Simulation summary

With harmonic transition-state theory on r2SCAN+rVV10//rev-vdW-DF2, we obtain for the reaction COOH* → COH* + O* on Ru(0001) (remark: the same calculation in rev-vdW-DF2 missed its lab check on barriers) a log₁₀ of the forward rate constant kf (s⁻¹) at 200 °C of 0.3, a log₁₀ of the forward rate constant kf (s⁻¹) at 300 °C of 2.5, a log₁₀ of the forward rate constant kf (s⁻¹) at 400 °C of 4.1 and a log₁₀(k_−1/s⁻¹), reverse step, per site with θ = 1 for each reacting adsorbate, T = 300 °C of -5.9.
With harmonic transition-state theory on optB88-vdW//rev-vdW-DF2, we obtain for the reaction CH3C(O)2CHC(CH3)O* + O* → CH3C(O)2CHC(CH2)O* + OH* on the Mo(111) surface (remark: the same calculation in rev-vdW-DF2 missed its lab check on barriers) a log10 of the forward rate constant in s⁻¹ at 200 °C, per site at unit coverages of 7.3, a log10 of the forward rate constant in s⁻¹ at 300 °C, per site at unit coverages of 8.3, a log10 of the forward rate constant in s⁻¹ at 400 °C, per site at unit coverages of 8.9 and a log₁₀(k_−1/s⁻¹), reverse step, per site with θ = 1 for each reacting adsorbate, T = 300 °C of 10.5.
With harmonic transition-state theory on RPBE//rev-vdW-DF2, we obtain for the reaction Rh(CH2CHCH2)(CO)2* + O* → Rh(CO)2* + CH2CH(CH2)O* on the Rh(211) surface (remark: a lower path, on which other bonds change too, may exist) a log10 of the forward rate constant in s⁻¹ at 200 °C, per site at unit coverages of -16.3, a log10 of the forward rate constant in s⁻¹ at 300 °C, per site at unit coverages of -11.3, a log10 of the forward rate constant in s⁻¹ at 400 °C, per site at unit coverages of -7.8 and a log₁₀(k_−1/s⁻¹), reverse step, per site with θ = 1 for each reacting adsorbate, T = 300 °C of -0.8.
Calculations on SiF3N(CH3)2(a) → SiF2N(CH3)2(a) + F(a) on the Si-terminated (10-12) face of NbSi2 with harmonic transition-state theory on RPBE//rev-vdW-DF2 (remark: the saddle has no imaginary mode on a rigid slab; the surface itself rearranges; DFT didn't follow the whole path; the reactant is unbound in this method, so this means little) yield a log₁₀ of the forward rate constant kf (s⁻¹) at 200 °C of 2.2, a log₁₀ of the forward rate constant kf (s⁻¹) at 300 °C of 3.8 and a log₁₀ of the forward rate constant kf (s⁻¹) at 400 °C of 4.9.